First-principles data

## hexagonal close-packed Ni, (0001) surface, 8.2 Å thick film
DFT (PBEsol) results
density of states within about 0.2 eV of the Fermi energy: 2.074 states/eV per atom
electron spin polarization in an energy window around E_F: -83.00 %
max. atomic spin moment m_s: 0.693 μ_B

## orthorhombic TiW (No. 65), (010) surface, 6.8 Å thick film
r²SCAN+rVV10 results
density of states within about 0.2 eV of the Fermi energy: 1.487 states/eV per atom

## Na3Pb2 (C2/m), (110) surface, 5.1 Å film
DFT-LDA results
remark: doubtful
density of states within about 0.2 eV of the Fermi energy: 0.446 states/eV per atom

## rock salt TiN
PW91 results
density of states within about 0.2 eV of the Fermi energy: 0.429 states/eV per atom
Fermi velocity averaged over the Fermi surface: 6.958 10⁵ m/s